Computed values

With r2SCAN meta-GGA, we obtain for a neutral lead antisite on the tin site (site 1 of 3) in Sn3Pb4S5Se2 [Cm] (cell size N_atoms = 42) (remark: doubtful: the cells may differ in a second way, such as a distortion that only some of them made, so their differences needn't come from the stated change) a calculated widest band gap in the vicinity of the Fermi level of 0.235 eV and a calculated ε(lowest unoccupied) − ε(highest occupied) of 0.235 eV.